r2SCAN run on tetragonal GaNi9Ti2 in #123 finished: volume-specific absorption cross-section σ_abs/V of a small sphere in H₂O (400–700 nm) = 9.7 μm²/μm³, volume-specific absorption cross-section σ_abs/V of a small sphere in H₂O (700–1350 nm) = 2.0 μm²/μm³